First-principles data

We ran PET-OMat-S (machine-learned potential) on La3Ru2Pb3 (#12) and found that its volume is 27.4 Å³/atom.
We ran r²SCAN on Al6AsP5 (#8) (+2% uniaxial strain along [001]) and found that its volume is 21.1 Å³/atom.